Calculated properties

compound  system  theory  remark  thermochemical threshold at 0 K [eV]
dissociative attachment process e + FeCl2(CO) → Cl⁻ + FeCl(CO) in the gas phase  -  B2GP-PLYP-D3(BJ)//ωB97X-D3(BJ)  not checked against measurements; spin-contaminated  0.30
gas-phase ion-pair formation e⁻ + SnMe2(OMe)2 → SnMe2(OMe)⁺ + OCH3⁻ + e⁻  -  PBE0-D3(BJ)//ωB97X-D3(BJ)  not checked against measurements  8.38
the gas-phase dissociative electron attachment e⁻ + AlCl3 → AlCl2⁻ + Cl  -  PBE0-D3(BJ)//ωB97X-D3(BJ)  not checked against measurements  2.58
dissociative attachment process e + AlCl3(C2H4) → Cl⁻ + AlCl2(C2H4) in the gas phase  -  PBE0-D3(BJ)//ωB97X-D3(BJ)  not checked against measurements  0.72
gas-phase dissociative ionization e⁻ + SbH2Et → SbH2⁺ + C2H5 + 2 e⁻  -  CCSD(T)//ωB97X-D3(BJ)  not checked against measurements  10.84
F⁻ + CCl2Br⁺ ion-pair channel of gas-phase CFCl2Br under electron impact  -  CCSD(T)//ωB97X-D3(BJ)  not checked against measurements  9.10
gas-phase dissociative ionization e⁻ + B(OEt)3 → B(OEt)2 + OEt⁺ (rearranged) + 2 e⁻  -  PBE0-D3(BJ)//ωB97X-D3(BJ)  not checked against measurements  11.90
gas-phase dissociative electron attachment e⁻ + GaMe2(OPh) → GaMe(OPh) + CH3⁻  -  r²SCAN-D4//ωB97X-D3(BJ)  not checked against measurements  3.09
the gas-phase dissociative ionization e⁻ + SiCl2(NCMe) → SiCl2⁺ + MeCN + 2 e⁻  NCMe: acetonitrile  CCSD(T)//ωB97X-D3(BJ)  not checked against measurements  10.01
the gas-phase ion-pair formation e⁻ + GeOF → GeF⁺ + O⁻ + e⁻  -  r²SCAN-D4//ωB97X-D3(BJ)  not checked against measurements  10.42
the gas-phase dissociative ionization e⁻ + MoHCl4 → MoCl4 + H⁺ + 2 e⁻  -  r²SCAN-D4//ωB97X-D3(BJ)  not checked against measurements  14.97
electron-induced fragmentation of a free In(OAc) molecule into a singly charged indium cation, neutral OAc and 2 outgoing electrons  -  PBE0-D3(BJ)//ωB97X-D3(BJ)  not checked against measurements  9.99
the gas-phase dissociative electron attachment e⁻ + TeCl(OMe) → TeCl⁻ + OCH3  -  ωB97M-V//ωB97X-D3(BJ)  not checked against measurements  -0.17
gas-phase dissociative electron attachment e⁻ + SiH3Me → SiH2Me⁻ + H  -  ωB97M-V//ωB97X-D3(BJ)  not checked against measurements  2.79
the gas-phase ion-pair formation e⁻ + n-C4F9 → n-C3F7⁺ + CF2⁻ + e⁻  parent molecule: nonafluorobutyl radical  ωB97M-V//ωB97X-D3(BJ)  not checked against measurements  11.04
gas-phase dissociative ionization e⁻ + Sn(OEt) → Sn⁺ + OEt + 2 e⁻  -  CCSD(T)//ωB97X-D3(BJ)  not checked against measurements; a structure keeps a stray imaginary mode  10.32